First-principles data

| Crystal | Symmetry | Case | measured | Functional | Theoretical bandgap [eV] |
|---|---|---|---|---|---|
| LaIr2GaGe | P4/nmm | (100) slab, 12.6 Å thick | - | HSE06 | 0.00 |
| Cs2AuCdO | P21/m | (010) surface, 4.9 Å film | - | PBEsol | 1.17 |
| W3Mo2Ni | Amm2 | (010) slab, 8.1 Å thick | - | PBEsol | 0.00 |
| Zr4InSiC2 | P-6m2 | (11-20) surface, 5.0 Å film | - | r²SCAN+D3(BJ) | 0.00 |
| Pb3TeO4I2 | Amm2 | - | - | HISS+SOC | 2.49 |
| CaMgAu2 | R-3m | (10-10) slab, 9.4 Å thick | - | HSE06 | 0.00 |
| PbHg4Se5 | Imm2 | (100) surface, 6.6 Å film | - | PBEsol | 0.85 |
| beta-tellurium(I) iodide | - | freestanding sheet, 2 ML | bulk TeI (β, C2/m): band gap = 0.78 eV (single crystal, thermal gap from conductivity, electrical conductivity vs temperature) | LDA | 0.66 |
| InBSb2 | P3m1 | (11-20) slab, 4.0 Å thick | - | BEEF-vdW | 0.73 |
| Ti4Nb2Mo | - | (001) film, about 12 Å thick ({11-20} on the underlying hexagonal axes), with Ta for the outermost Nb | - | r2SCAN | 0.00 |
| Ru4NiSi5 | C2/m | (100) surface, 5.9 Å film | - | r2SCAN | 0.00 |
| Ca8Rh | Fm-3m | (111) slab, 19.1 Å thick | - | HSE06 | 0.00 |
| La2Ir | P-3m1 | (10-10) slab, 14.6 Å thick | - | MGGAC | 0.00 |
| In2AlGaO6 | Cm | - | - | r²SCAN+D3(BJ) | 2.58 |
| LiAgMoO4 | I-4 | (100) slab, 5.0 Å thick | - | HSEsol | 4.43 |
| HfZrS3Se | C2/m | sheet, 2 layers | - | r²SCAN+rVV10 | 1.12 |
| InGaPAs | Pmm2 | (010) surface, 18.3 Å film | - | HSE06 | 1.25 |
| LaNbPO | P4/nmm | (100) slab, 8.0 Å thick | - | PBEsol+DMFT | 0.00 |
| CaYAuSn | F-43m | - | - | HSE06 | 0.00 |
| silver tetracyanoborate | P-43m | - | - | B1WC | 5.95 |
| VCoNi2 | P4/mmm | - | - | r2SCAN | 0.00 |
| Au5Ag2Cu | I4/mmm | (100) surface, 8.0 Å film | - | HISS | 0.00 |
| KLiCu2Cl4 | I222 | (001) slab, 8.0 Å thick | - | HSE06 | 4.06 |
| V4Fe5Ga | P4/mmm | (110) slab, 4.0 Å thick | - | PBEsol+DMFT | 0.00 |